Calculated properties

DD-PBE0 gives O vacancy in amorphous In–Sn–Zn–O with a cation ratio In:Sn:Zn of 3:1:2 (EF − E_CBM = 0, Δμ = 0 with respect to ½O2) (remark: a learned potential made the glass; not checked against measurements) a site-to-site variation (standard deviation) of ΔHf for the defect with charge +2 of 0.53 eV.
HISS predicts that Cl_i defect in amorphous In-Ga-Zn oxide, cation ratio In:Ga:Zn = 4:2:3 (EF − E_CBM = 0, Δμ = 0 with respect to ½Cl2) (remark: a learned potential made the glass; not checked against measurements) has a site-to-site variation (standard deviation) of ΔHf for the defect with charge -1 of 0.52 eV.